MgS(100)/MgAl2O4(100) heterojunction | r²SCAN+rVV10 with HSE06 band edges | valence band offset of the film with respect to the substrate 2.50 eV | conduction band offset of the film with respect to the substrate -0.940 eV
Bi2O2S(110)/ZnSb(001) heterojunction | r²SCAN+rVV10 with HSE06 band edges | valence band offset of the film with respect to the substrate -1.89 eV | conduction band offset of the film with respect to the substrate -1.21 eV
R-3m KYS2(0001) on Fm-3m ZrO2(111) | r²SCAN+rVV10 with HSE06 band edges | valence band offset of the film with respect to the substrate 4.33 eV | conduction band offset of the film with respect to the substrate 2.58 eV
Fm-3m GeTe(100) on Fm-3m BaO(100) | r²SCAN+rVV10 with HSE06 band edges | valence band offset of the film with respect to the substrate 1.96 eV | conduction band offset of the film with respect to the substrate -0.984 eV
GaAs(110)/B(11-20) heterojunction | r²SCAN+rVV10 with HSE06 band edges | valence band offset of the film with respect to the substrate -0.862 eV | conduction band offset of the film with respect to the substrate -1.61 eV
RbNdO2(0001)/hexagonal MoS2(0001) heterojunction | r²SCAN+rVV10 with HSE06 band edges (remark: 4f levels left out) | valence band offset of the film with respect to the substrate 0.452 eV | conduction band offset of the film with respect to the substrate 3.80 eV
Pnma SrY2O4(001) on Pm-3m SrTiO3(110) | r²SCAN+rVV10 with HSE06 band edges | valence band offset of the film with respect to the substrate -0.0981 eV | conduction band offset of the film with respect to the substrate 1.87 eV
AlP(110)/K2Pt(110) heterojunction | r²SCAN+rVV10 with HSE06 band edges | valence band offset of the film with respect to the substrate 0.00978 eV | conduction band offset of the film with respect to the substrate 0.450 eV